DFT results

rhombohedral Bi2Se3 [R-3m, No. 166], point defect I_Se, Wyckoff position 6c, coordinated by 3 Bi at an average distance of 2.85 Å; r2SCAN+rVV10; Bader charge of the I atom (defect charge +1) -0.36 e